Calculated properties

single Mo atom on unsupported pristine trigonal-prismatic (1H) monolayer WSe2 at 2% equibiaxial tensile strain, where it lands, in a periodic sheet of 81 atoms by r2SCAN+rVV10 → highest filled level relative to the vacuum (on the atom's side) -4.28 eV, lowest empty level relative to the vacuum (on the atom's side) -4.02 eV
an interstitial O2 molecule in amorphous InGaZnO4 of low density (5.53 g/cm³), at a site beside a void where it rests at charge 0 as a triplet O2 molecule, with O bonded to no metal, and O bonded to no metal, Fermi level at the conduction band minimum, against O2 gas by DD-PBE0 (remark: a learned potential made the glass; not checked against measurements, and a related check on crystals missed; without dispersion; one site in one model) → formation energy (charge 0) 0.60 eV, formation energy (charge -1) -0.41 eV
HfGa2 (I41/amd), r2SCAN structure by LAK → mean Fermi velocity 6.82 ×10⁵ m/s
gaseous FeOF, name: fluorooxoiron by ωB97M-V//ωB97X-D3(BJ) (remark: a ground state's spin is unsure) → ground-state spin multiplicity 6
SiO2(101) (α-cristobalite, 4.9 OCH3 nm⁻²), surface Si atom (bonded to 4 O; 3.3 Å below the surface's top heavy atom; one of 4 alike) by r2SCAN ΔSCF on r2SCAN+rVV10 geometries (remark: its lab check passed, but had no case like this) → core-level Si 2p3/2 binding energy (from the vacuum level, calibrated to one measured line) 107.61 eV
reaction Ru(EtCp)(dmpd)* + H* → Ru(dmpd)* + EtCpH* on Ru(10-15), EtCpH: 1-ethylcyclopentadiene, dmpd: 2,4-dimethylpentadienyl by harmonic transition-state theory on optB88-vdW//rev-vdW-DF2 (remark: the same calculation in rev-vdW-DF2 missed its lab check on barriers; the path may rise further; the barrier may be far too high, as the path may not begin at the reactant's lowest pose; only an estimate, as no saddle converged) → log10 of the forward rate constant in s⁻¹ (200 °C, per site at unit coverages) -5.4, log10 of the forward rate constant in s⁻¹ (300 °C, per site at unit coverages) -2.2, log10 of the forward rate constant in s⁻¹ (400 °C, per site at unit coverages) 0.1, log10 of the backward rate constant in s⁻¹ (300 °C, per site at unit coverages) -12.4
wurtzite AlN with In on 8.33% of the cation sites and La on 8.33% of the cation sites, stress-free, one quasi-random Al40In4La4N48 cell by PBEsol (remark: the same calculation in r2SCAN+rVV10 missed its lab check) → electromechanical coupling kt² 6.7 %
non-crystalline In–Ga–Zn oxide with [In]:[Ga]:[Zn] = 10:1:1, O atom (bonded to 3 In at 2.06 to 2.09 Å), defect-free, quenched sample 3 by HSE06 on r2SCAN geometries (remark: such values missed their lab check; a learned potential made the glass) → quadrupole coupling C_Q of ¹⁷O 5.02 MHz
Cu (Fm-3m), Hf on Cu's site at the coherent twin boundary on (111) by r2SCAN (remark: not checked against measurements) → segregation energy (on the site nearest the fault plane, negative if bound) 0.005 eV, segregation energy (on the lowest site near the fault, negative if bound) -0.024 eV
VSi2 (P6222), free-standing 0.74 nm thick (10-10) film, 11 atomic layers, both faces Si-terminated and cut 0.64 Å above the next Si layer, 300 K, current along [0001] by PBEsol on rescaled r2SCAN geometries (remark: not checked against measurements) → ballistic conductance per width (Fermi level shifted by -0.2 eV) 3.48 G₀/nm, ballistic conductance per width (Fermi level shifted by -0.1 eV) 3.25 G₀/nm, ballistic conductance per width (Fermi level shifted by +0.1 eV) 4.11 G₀/nm, ballistic conductance per width (Fermi level shifted by +0.2 eV) 3.68 G₀/nm
amorphous Si3N4 with 4.3×10¹⁴ cm⁻² NH2 and 4.3×10¹⁴ cm⁻² NH, RuO4 adsorbed on a full inhibitor layer of butylamine (bound by BuNH2 → C4H11N*; 1.7 per nm²), less one molecule per cell,, 1.16 nm² cell by r2SCAN+rVV10 (remark: not checked against measurements; a better pose may have been missed; one patch of a glass that a learned potential made; the adsorbed precursor is ionized, so this holds only at about one per cell; the slab has a lower form) → molecular adsorption energy (negative if bound) -0.96 eV
a-Al2O3 slab with 7.2 surface OH per nm², full inhibitor layer of (3-aminopropyl)triethoxysilane (bound by APTES + OH* → SiC9H22NO3* + H2O), 1.11 nm² cell, 2.7 molecules per nm² by rev-vdW-DF2//r2SCAN+rVV10 (remark: r2SCAN+rVV10 missed its lab check on layers' densities and losses; another form of the layer is likelier; one patch of a glass that a learned potential made; some protons have moved; the full layer is unfavourable at 200 °C and 100 Pa; the slab has a lower form) → mean reaction energy per molecule -0.42 eV, reaction energy of putting back the most weakly held molecule -0.15 eV